Simulation summary

With DFT (PBE), we obtain for GaInO3 [R32] a theoretical band gap of 1.64 eV. Experiment gives GaInO3 (β-Ga2O3 type, C2/m) a band gap of 3.3 eV (approximate). With DFT (PBE), we obtain for BaO6PbSrTi [Pmm2] (+2.4% biaxial (001) strain at constant perpendicular cell length) an energy relative to the unstrained cell of 13.88 meV/atom and a mean in-plane stress, positive in tension of 5.873 GPa.